crystal & system & theory & remark & internuclear distance of the nitrogen-hydrogen bond [Å] & r(N-N) [Å] & internuclear distance of the nitrogen-ruthenium bond [Å] & acceptor···H separation in the H bond accepted from O–H [Å] & height above the topmost non-hydrogen atom of the adsorbate-free surface [Å] \\
\hline
α-cristobalite SiO2(101) with 4.9 single silanols per nm² & N atom (in H3N2Ru; bonded to H, N and Ru; accepting an H bond from O) of the adsorbed product of the step O-Ru(C5H5)* + N2H4 → O-Ru(NHNH2)* + CpH (earlier: RuCp2 binds at O-H and loses Cp as CpH), coverage 0.61 per nm² & r²SCAN+rVV10 & the product may have lower forms & 1.02 & 1.42 & 2.03 & 1.68 & 1.6 \\